compound; case; method; remark; result
p(2×1)-O/Mo(110) (0.5 ML, threefold hollow); "Cl atom (bonded to Ta; Cl-Ta 2.26 Å; one of 2 alike) of intact adsorbed TaCl5, areal coverage of 0.89 per square nanometer"; PBEsol ΔSCF on r2SCAN+rVV10 geometries; "its lab check passed, but had no case like this; at best metastable, as a reacted form is lower"; core-level Cl 2p3/2 binding energy (from the Fermi level, calibrated to one measured line) 198.92 eV
clean Ru(0001); "Cl atom (in ClSi; bonded to Si) of reacted SiCl2 (split into ClSi (on Ru) and Cl (on Ru)), areal coverage of 0.99 per square nanometer"; RPBE ΔSCF on r2SCAN+rVV10 geometries; "its lab check passed, but had no case like this; other products may be lower"; core-level Cl 2p3/2 binding energy (from the Fermi level, calibrated to one measured line) 198.90 eV
hydroxylated monoclinic HfO2(-111) surface (2.3 terminal OH/nm², 2.3 bridging OH/nm²); "Cl atom (in Cl5Si2; bonded to Si, and to Hf of the surface; one of 2 alike) of reacted Si2Cl6 (split into Cl5Si2 (on Hf and O) and Cl (on Hf)), areal coverage of 0.76 per square nanometer"; HSE06 ΔSCF on r2SCAN+rVV10 geometries; "its lab check passed, but had no case like this; other products may be lower"; core-level Cl 2p3/2 binding energy (from the vacuum level of the adsorbate-free surface, calibrated to one measured line) 204.85 eV
Si(100)-(2×1), with one OH and one H on each dimer, and every OH on the same side of the row; "Cl atom (bonded to Hf; one of 4 alike) of intact adsorbed HfCl4, coverage 0.85 per nm²"; HSE06 ΔSCF on r2SCAN+rVV10 geometries; its lab check passed, but had no case like this; core-level Cl 2p3/2 binding energy (from the vacuum level of the adsorbate-free surface, calibrated to one measured line) 202.97 eV
clean Cu(111); "Cl atom (bonded to Si; one of 2 alike) of intact adsorbed SiH2Cl2, areal coverage of 1.14 per square nanometer"; PBEsol ΔSCF on r2SCAN+rVV10 geometries; its lab check passed, but had no case like this; core-level Cl 2p3/2 binding energy (from the Fermi level, calibrated to one measured line) 199.18 eV
β-Si3N4(0001) surface with 6.0 NH2 and 6.0 NH groups per nm²; "Cl atom (bonded to Al; accepting 2 H bonds from N) of intact adsorbed AlMe2Cl, areal coverage of 0.67 per square nanometer"; HSE06 ΔSCF on r2SCAN+rVV10 geometries; its lab check passed, but had no case like this; core-level Cl 2p3/2 binding energy (from the vacuum level of the adsorbate-free surface, calibrated to one measured line) 202.55 eV
O-covered Ir(111) (0.25 ML, fcc sites, 2×2); Cl atom (bonded to 3 Ir of the surface) of reacted ClF3 (split into Cl (on Ir) and 3 × F (on Ir)), areal coverage of 0.98 per square nanometer; PBEsol ΔSCF on r2SCAN+rVV10 geometries; "its lab check passed, but had no case like this; other products may be lower"; core-level Cl 2p3/2 binding energy (from the Fermi level, calibrated to one measured line) 198.21 eV
bare Pnma-NiSi(010) (shortest cell edge along b); Cl atom (bonded to Zr, and to Si of the surface) of intact adsorbed ZrCl4, areal coverage of 0.89 per square nanometer; PBEsol ΔSCF on r2SCAN+rVV10 geometries; "its lab check passed, but had no case like this; the thin slab distorts; the surface is metastable, as it has a lower form; a bond of the surface opens"; core-level Cl 2p3/2 binding energy (from the Fermi level, calibrated to one measured line) 199.28 eV
CH3-capped (101) facet of SiO2 in the α-cristobalite phase with 4.9 Si–CH3 bonds per nm²; Cl atom (bonded to C of the surface) of reacted Cl2 (split into CH3Cl (with CH3 from the slab, with no bond to the surface) and Cl (on Si)), areal coverage of 0.61 per square nanometer; HSE06 ΔSCF on r2SCAN+rVV10 geometries; "its lab check passed, but had no case like this; other products may be lower"; core-level Cl 2p3/2 binding energy (from the vacuum level of the adsorbate-free surface, calibrated to one measured line) 205.10 eV
bare amorphous InGaZnO4; Cl atom (bonded to B) of intact adsorbed BCl3, coverage 0.86 per nm²; HSE06 ΔSCF on r2SCAN+rVV10 geometries; "its lab check passed, but had no case like this; one small patch, and a learned potential made the glass; partly dissociated, with a bond stretched by over 18%; at best metastable, as a reacted form is lower"; core-level Cl 2p3/2 binding energy (from the vacuum level of the adsorbate-free surface, calibrated to one measured line) 205.29 eV
F-terminated amorphous Al2O3 (7.2 F nm⁻²); Cl atom (bonded to Al of the surface) of reacted BCl3 (split into BCl2 (on O) and Cl (on Al)), areal coverage of 0.90 per square nanometer; r2SCAN ΔSCF on r2SCAN+rVV10 geometries; "its lab check passed, but had no case like this; one small patch, and a learned potential made the glass; the surface is metastable, as it has a lower form; other products may be lower"; core-level Cl 2p3/2 binding energy (from the vacuum level of the adsorbate-free surface, calibrated to one measured line) 205.38 eV
pristine RuAl(110); Cl atom (bonded to Al and 2 Ru of the surface) of reacted ClF3 (split into Cl (on Al and Ru), F (on Al and Ru) and 2 × F (on Al)), areal coverage of 1.00 per square nanometer; PBEsol ΔSCF on r2SCAN+rVV10 geometries; "its lab check passed, but had no case like this; other products may be lower"; core-level Cl 2p3/2 binding energy (from the Fermi level, calibrated to one measured line) 198.89 eV